rhombohedral perovskite lanthanum aluminum oxide, Co-for-Al substitution, ground-state configuration in each charge state by DD-r2SCAN (remark: rough, as the host's stress is far from linear; a doubtful electronic state; not checked against measurements) → pressure coefficient of the (+1/0) charge transition level with respect to the valence band edge 9 meV/GPa, shift per unit pressure of the (+1/0) trap depth measured from the conduction band edge, E_C − E_T -17 meV/GPa
A-type lanthanum(III) oxide, pair made of a Zr-for-La substitution and a La monovacancy, ground-state configuration in each charge state by HSE06 (remark: an unsure charge correction; not checked against measurements) → pressure coefficient of the (-2/-3) charge transition level with respect to the valence band edge 20 meV/GPa, shift per unit pressure of the (-2/-3) trap depth measured from the conduction band edge, E_C − E_T -14 meV/GPa
zinc blende indium monophosphide, pair made of a N-for-P substitution and a P monovacancy, ground-state configuration in each charge state by HSE06 (remark: an unsure charge correction) → pressure coefficient of the (+3/+1) charge transition level with respect to the valence band edge -110 meV/GPa, shift per unit pressure of the (+3/+1) trap depth measured from the conduction band edge, E_C − E_T 198 meV/GPa